Relaxed structures from a DFT study of these cases:
- the reaction Pd* + Cl* + H2O(g) → Pd(OH)* + HCl(g) at a top Pd atom (originally bonded to 4 Cl) on α-PdCl2(110)
- the reaction Pd(OH)* + Cl* → Pd vacancy + PdCl(OH)(g) at a top Pd atom (originally bonded to 4 Cl) on α-PdCl2(110)
- the reaction Pd* + 2 Cl* → Pd vacancy + PdCl2(g) at a top Pd atom (originally bonded to 4 Cl) on α-PdCl2(110)
- the reaction Pd* + 2 Cl* + H2O(g) → Pd vacancy + PdCl(OH)(g) + HCl(g) at a top Pd atom (originally bonded to 4 Cl) on α-PdCl2(110)
- the vacancy left by removing a top Pd atom (originally bonded to 4 Cl) and 2 Cl on α-PdCl2(110)
- the etch reaction PdCl2(s) + H2O(g) → PdCl(OH)(g) + HCl(g) of bulk PdCl2 (Pnnm)
- a top Pd atom (originally bonded to 4 Cl) carrying 1 OH (the surface has 1 Cl fewer) on α-PdCl2(110)

They can include metastable forms and reference structures, such as a clean host or a free molecule. Learned potentials proposed many of the starting structures, and made any amorphous part.

A slab (47 Cl, 1 H, 1 O and 24 Pd atoms), relaxed in r2SCAN+rVV10 with the first 20 atoms held:
73
Lattice="13.2985 0 0 6.4494 11.6299 0 0 0 30" pbc="T T F"
Cl 9.604 1.729 6
Cl 7.892 4.637 6
Cl 6.179 7.544 6
Cl 17.766 10.452 6
Cl 6.134 1.641 6.928
Cl 4.422 4.548 6.93
Cl 16.008 7.456 6.928
Cl 14.296 10.364 6.93
Pd 11.44 0.853 7.105
Pd 3.921 2.296 7.088
Pd 9.727 3.76 7.105
Pd 15.507 5.203 7.088
Pd 8.015 6.668 7.105
Pd 13.795 8.111 7.088
Pd 6.303 9.575 7.104
Pd 12.083 11.018 7.088
Cl 3.413 0.039 7.16
Cl 1.701 2.946 7.162
Cl 13.287 5.854 7.16
Cl 11.575 8.761 7.162
Cl 11.6 2.904 8.155
Cl 9.888 5.812 8.154
Cl 8.176 8.72 8.154
Cl 6.463 11.627 8.155
Cl 8.532 1.104 9.512
Cl 6.837 4.011 9.518
Cl 5.121 6.923 9.518
Cl 16.702 9.816 9.511
Cl 5.12 1.05 10.45
Cl 3.409 3.953 10.461
Cl 14.998 6.858 10.451
Cl 13.287 9.771 10.464
Pd 10.404 0.242 10.563
Pd 2.905 1.698 10.586
Pd 8.701 3.153 10.58
Pd 14.491 4.606 10.586
Pd 6.992 6.064 10.579
Pd 12.782 7.515 10.574
Pd 5.275 8.969 10.58
Pd 11.07 10.423 10.574
Cl 13.981 2.348 10.713
Cl 12.274 5.261 10.683
Cl 10.566 8.168 10.694
Cl 8.852 11.072 10.682
Cl 10.583 2.284 11.635
Cl 8.863 5.204 11.637
Cl 7.148 8.117 11.637
Cl 18.727 11.037 11.633
Cl 7.508 0.495 13.008
Cl 5.819 3.408 12.998
Cl 4.101 6.324 12.998
Cl 15.671 9.216 13.007
H 12.811 1.659 13.354
Cl 4.072 0.434 14.007
Pd 1.895 1.195 14.02
Pd 7.689 2.552 14.047
Cl 2.508 3.422 13.999
Pd 13.561 3.967 14.02
Pd 5.975 5.464 14.047
Cl 13.952 6.24 14.008
Pd 11.729 6.863 14.05
Pd 17.558 8.375 14.047
Cl 12.201 9.132 14.011
Pd 9.988 9.818 14.049
O 13.305 1.95 14.136
Pd 15.835 11.272 14.05
Cl 11.31 4.577 14.165
Cl 9.51 7.546 14.183
Cl 7.785 10.561 14.164
Cl 9.532 1.674 15.141
Cl 7.811 4.584 15.147
Cl 6.095 7.496 15.148
Cl 17.683 10.412 15.14

A molecule (1 Cl, 1 H, 1 O and 1 Pd atoms, net moment 2 μB), relaxed in r2SCAN+rVV10:
4
pbc="F F F"
Pd 0.115 0.113 0.539
Cl 0.821 1.399 2.184
O -0.474 -0.938 -0.915
H -0.463 -0.574 -1.808

A molecule (1 Cl, 1 H, 1 O and 1 Pd atoms), relaxed in r2SCAN+rVV10:
4
pbc="F F F"
Pd -1.096 -0.504 0.145
Cl -0.641 1.493 0.926
O 0.572 -0.868 -0.617
H 1.165 -0.121 -0.454
